{"formula": "InS (indium monosulfide)", "sg": "Pnnm, no. 58", "case": "-4.5% isotropic strain within the (010) plane", "xc": "r2SCAN meta-GGA", "longest distance from S to its first shell of neighbours [Å]": 2.549, "strain normal to the (010) plane [%]": 1.942}
{"formula": "CsMgAgS2", "sg": "Cmme", "case": "-3% biaxial strain in the (010) plane", "xc": "HSE06 hybrid DFT", "longest distance from S to its first shell of neighbours [Å]": 2.459, "strain normal to the (010) plane [%]": 1.840}